{"compound": "Pb2InNpBr8", "space_group": "P2/m, monoclinic", "method": "r²SCAN+U", "Np–Br nearest-neighbor distance [angstrom]": 2.90, "Pb–Br nearest-neighbor distance [angstrom]": 2.96, "In–Br nearest-neighbor distance [angstrom]": 3.22}
{"compound": "BiMnVO5", "space_group": "P-1, triclinic", "method": "r²SCAN+U", "V–O nearest-neighbor distance [angstrom]": 1.67, "Mn–O nearest-neighbor distance [angstrom]": 2.00, "Bi–O nearest-neighbor distance [angstrom]": 2.05}
{"compound": "Y4CuS3", "space_group": "Cmmm", "method": "r2SCAN", "Y–Cu nearest-neighbor distance [angstrom]": 2.76, "Y–S nearest-neighbor distance [angstrom]": 2.78}
{"compound": "ScCoGa", "space_group": "P-62m, hexagonal", "method": "r2SCAN", "Co–Ga nearest-neighbor distance [angstrom]": 2.48, "Sc–Co nearest-neighbor distance [angstrom]": 2.70}